{"formula": "TiOF (titanium(III) oxyfluoride)", "sg": "P4/mmm", "xc": "DFT (r2SCAN)", "bulk modulus [GPa]": 202}
{"formula": "Cs2CaBr4", "sg": "I4/mmm", "xc": "r2SCAN+rVV10", "bulk modulus [GPa]": 18}
{"formula": "CsTe4Se2", "sg": "P1", "xc": "r2SCAN+rVV10", "bulk modulus [GPa]": 14}
{"formula": "KTaCl6 (potassium hexachlorotantalate(V))", "sg": "R-3", "xc": "r2SCAN+rVV10", "bulk modulus [GPa]": 16}
{"formula": "CaIr2GaSi", "sg": "P4/nmm", "xc": "DFT (r2SCAN)", "bulk modulus [GPa]": 157}
{"formula": "Rb2MnO4 (rubidium manganate(VI))", "sg": "Pnma", "xc": "DFT (r2SCAN)", "bulk modulus [GPa]": 29}
{"formula": "Sr3MgSe4", "sg": "P4/mmm", "xc": "r2SCAN+rVV10", "bulk modulus [GPa]": 49}
{"formula": "Sc4BSe3", "sg": "R-3m", "xc": "r2SCAN+rVV10", "bulk modulus [GPa]": 85}